{"formula": "orthorhombic MoRu3", "sg": "Pmmn, No. 59", "xc": "r²SCAN", "bulk modulus [GPa]": 320}